Calculated properties

HSE06-D3//r2SCAN+rVV10 run on SiH2(NEt2)2 adsorbed on fluorinated monoclinic HfO2(-111), with 18.3 F per nm², molecularly adsorbed at 0.57 per nm² (remark: not checked against measurements; the surface is metastable, as it has a lower form; a bond of the surface opens) finished: adsorption energy (negative if bound) = -1.41 eV
RPBE-D3//r2SCAN+rVV10 run on WCl₅ adsorption complex on an amorphous SiO₂ surface carrying Si-CH₃ groups (4.1 groups/nm²), molecularly adsorbed at 0.69 per nm² (remark: not checked against measurements; one small patch, and a learned potential made the glass) finished: adsorption energy (negative if bound) = -0.48 eV
rev-vdW-DF2//r2SCAN+rVV10 run on NO/Si(111):CH₃, with each top-layer Si bonded to a single CH₃, molecularly adsorbed at 0.87 per nm² (remark: not checked against measurements; the gap nearly closes, so it's sensitive to the cell and method; at best metastable, as a reacted form is lower in r2SCAN+rVV10) finished: adsorption energy (negative if bound) = -0.10 eV
ωB97M-V//r2SCAN+rVV10 run on TaCl₅ on amorphous Al₂O₃ with 7.2 OH/nm², molecularly adsorbed at 0.90 per nm² (remark: not checked against measurements; one small patch, and a learned potential made the glass; the surface is metastable, as it has a lower form; a bond of the surface opens) finished: adsorption energy (negative if bound) = -2.34 eV